compound; symmetry; functional; result
Zn3Al2S6; R3; HSE06 hybrid DFT; "theoretical lowest direct bandgap 3.71 eV; volumetric mass density 3.17 g/cm³; ΔE vs. competing phases 30 meV per atom"
Mg5VO6; P2/m; r2SCAN+U; magnetic moment 0.0 μ_B/atom
Al2SiTe; I-42d; derived from r2SCAN and from AFQMC on cohesion (with the RPA's size correction); cohesive energy per unit volume (AFQMC) 0.1435 eV/Å³
LiCo(PO4)(OH); P-1; HSE06 hybrid DFT; theoretical band gap 4.0 eV
Sr2Sc2(B2O5)(BO3)2; P-1; r2SCAN meta-GGA; formation energy -3.2 eV per atom
CaBe2N2; I4/mcm; r2SCAN meta-GGA; "volumetric mass density 2.73 g/cm³; ΔE vs. competing phases -92 meV per atom; cohesive energy E_c 5.13 eV per atom"
weberite-type Gd3NbO7; Cmcm; r2SCAN meta-GGA; "volumetric mass density 7.49 g/cm³; ΔE vs. competing phases -4 meV per atom; cohesive energy E_c 7.05 eV per atom"
CaLaAlO4(101); I4mm; r2SCAN meta-GGA; γ_surf 1.5 J m-2
Li6Nb2O7; P-1; r2SCAN meta-GGA; magnetic moment 0.0 μ_B/atom
Ca5La3Se8; R-3m; r2SCAN meta-GGA; "volumetric mass density 4.81 g/cm³; ΔE vs. competing phases 49 meV per atom; cohesive energy E_c 4.90 eV per atom; electronic DOS g(E_F) 0.37 per eV per atom"
SrGa2Te4; Cccm; r2SCAN+rVV10; formation energy -0.9 eV per atom
CrB-type ThRu; -; the RPA on the volume (on r2SCAN's orbitals); RPA equilibrium volume 22.51 A^3/atom